Simulation summary

We ran r²SCAN on a pair made of substitutional carbon on the oxygen site and a hydrogen interstitial in beta-Ga$_{2}$O$_{3}$ (space group C2/m) (3-fold Ga-coordinated O site, mean distance 1.91 Å, total magnetic moment 1 μB for q = +2 and 0 μB for q = +1, metastable configuration for q = +1) (remark: it has rearranged away from the named sites; one charge is never the lowest (negative U)) and found that its mass-weighted displacement ΔQ between the charge states (+2/+1) is 3.03 amu^½ Å and its largest displacement of an atom between the charge states (+2/+1) is 0.54 Å.
When substitutional iridium on the zirconium site in monoclinic ZrO$_{2}$ (space group P2$_{1}$/c) (net magnetization 0 μB (q = -1), 1 μB (q = -2)) is calculated with DD-r2SCAN (remark: one charge is never the lowest (negative U)), the mass-weighted displacement ΔQ between the charge states (-1/-2) is 15.24 amu^½ Å and the largest displacement of an atom between the charge states (-1/-2) is 1.03 Å.
When an aluminum–nitrogen divacancy in w-AlN (net magnetization 1 μB (q = -1), 0 μB (q = -2)) is calculated with DD-r2SCAN, the mass-weighted displacement ΔQ between the charge states (-1/-2) is 2.23 amu^½ Å and the largest displacement of an atom between the charge states (-1/-2) is 0.30 Å.
When an oxygen divacancy in ordered Hf$_{0.5}$Zr$_{0.5}$O$_{2}$ (space group Pc) (first O site with 2 Hf and 2 Zr neighbours (average 2.19 Å), second O site with 2 Hf and 2 Zr neighbours (average 2.19 Å), total moment 0 μB in the 0 charge state and 1 μB in the -1 state, 0 state in a metastable structure) is calculated with DD-r2SCAN (remark: one charge is never the lowest (negative U)), the mass-weighted displacement ΔQ between the charge states (0/-1) is 2.00 amu^½ Å and the largest displacement of an atom between the charge states (0/-1) is 0.12 Å.